Calculations on orthorhombic Mg4BeZnS4Se2 in No. 38 with DD-r2SCANH yield a calculated band gap of 2.56 eV.
Calculations on the (100) face of tetragonal Al3PAs2 in No. 119 (4.0 Å thick film) with BLYP (remark: doubtful: it includes the strain energy of another functional's geometry) yield a surface energy of 0.52 J/m2.
Calculations on an ultrathin sheet of trigonal Hf2ZrS3Se3 in No. 157 (1-layer) with optB86b-vdW yield an ionization potential of 5.96 eV.
Calculations on a (001) thin film of BaCaSn (≈10 Å thick, Ba → Mg substitution at the outermost Ba sites) with r2SCAN meta-GGA yield a calculated band gap of 0.29 eV.
With rev-vdW-DF2, we obtain for a Nb substitutional on Ta (NbTa) in tetragonal Ta4Mo5 in No. 139 (sublattice concentration 1/12) (remark: doubtful: it includes the strain energy of another functional's geometry) a substitution energy of 0.10 eV.
With EAM (force field), we obtain for hexagonal WPt3 in No. 194 a volume of 16.0 Å³/atom.
Calculations on the (001) face of monoclinic FrCdI3 in No. 12 (6.1 Å thick film) with DFT (PBEsol) yield a surface energy of 0.05 J/m2.
Calculations on an In substitutional on Pd (InPd) (site 4 of 5) in tetragonal ScZr3Pd12 in No. 123 (sublattice concentration 1/24) with DFT (PBEsol) yield a density of states within about 0.4 eV of the Fermi level of 0.442 states/eV per atom.
With HSE06 hybrid DFT, we obtain for triclinic Ta3NbC in No. 2 a density of states within about 0.4 eV of the Fermi level of 0.552 states/eV per atom.
Calculations on the (0001) face of hexagonal SrHg3 in No. 194 (7.6 Å thick film) with r2SCAN meta-GGA yield a surface energy of 0.53 J/m2.
With HSE06 hybrid DFT, we obtain for a Ta substitutional on Zr (TaZr) in a sheet of HfZrSnSe6 (sublattice concentration 1/4) (remark: doubtful) a calculated widest gap near the Fermi level of 0.663 eV.
Calculations on an O substitutional on N (ON) (next to 1 Al and 3 Ga) in orthorhombic ordered Ga0.75Al0.25N in No. 25 (sublattice concentration 1/16) with DFT (PBEsol) (remark: doubtful) yield a net spin moment of the cell of 0.176 μB and a largest spin moment on one atom of 0.004 μB.
With GAM, we obtain for the (110) face of tetragonal AgCu5Zn4 in No. 123 (8.3 Å thick film) (remark: doubtful: the cells may differ in a second way, such as a distortion that only some of them made, so their differences needn't come from the stated change) a work function of 4.26 eV.
Calculations on monoclinic Rb4Hg2O in No. 12 with r2SCAN meta-GGA yield a shortest distance between two atoms of 2.697 Å.
Calculations on monoclinic Co2PtNi8 in No. 12 with SevenNet-l3i5 (machine-learned potential) yield a formation energy of -0.02 eV/atom.
Calculations on orthorhombic NiPdZn10 in No. 44 with DFT (PBEsol) yield a formation energy of -0.18 eV/atom.
Calculations on tetragonal HfZrNb4Al8 in No. 123 with DFT-LDA (remark: doubtful: it includes the strain energy of another functional's geometry) yield an energy of mixing from ZrNb2Al4 and HfNb2Al4 in the I4/mmm structure of -0.032 meV/atom.
With r2SCAN meta-GGA, we obtain for a neutral Au-on-Ni antisite in Ni4AuGa3 in P4/mmm (32-atom cell, from the pure elements) a formation energy of 1.12 eV.
Calculations on the (010) surface of CsI2Br in Pnma (13.1 Å film) with PBEsol+D3(BJ) yield an ionization potential of 5.79 eV.
Calculations on tetragonal BaPd2P4 in No. 139 with rVV10 yield a volume of 20.7 Å³/atom.
Calculations on a neutral vanadium vacancy (Vac_V) (next to 6 N) in tetragonal Ti3V2CN4 in No. 107 (relative to the pure elements, supercell of 50 atoms) with PET-MAD-S 1.6 (machine-learned potential) yield a formation energy of 1.42 eV.
Calculations on the (010) face of orthorhombic BeZnSe2 in No. 26 (19.8 Å thick film) with r2SCAN+D3(BJ) yield a surface energy of 0.63 J/m2.
With HISS, we obtain for the (001) face of orthorhombic Ba2AuSe in No. 63 (11.8 Å thick film) a calculated band gap of 0.00 eV.
Calculations on cubic NbMo3 in No. 225 with HSE06 hybrid DFT yield a calculated band gap of 0.00 eV.